Compound	Space group	System	Functional	Remark	a_iso for molybdenum-95 [MHz]	Anisotropic ⁹⁵Mo hyperfine constant b (A∥ = a + 2b) [MHz]
alpha-alumina	No. 167	Mo_Al, charge +2, spin 1/2, about C1 symmetry, nucleus: Mo with 6 O at 1.81 to 2.02 Å, part of the defect and with the most spin	DD-PBE0 on HSE06 geometries	transition-metal guests' couplings missed their lab check; the orbital term is left out, and may be large	99.2	36.6
diamond-cubic germanium	-	Mo_Ge, at the measured lattice, charge 0, spin 1, about Td symmetry, nucleus: Mo with 4 Ge at 2.48 to 2.49 Å, part of the defect and with the most spin	HSE06	transition-metal guests' couplings missed their lab check; the orbital term is left out, and may be large	38.3	0.00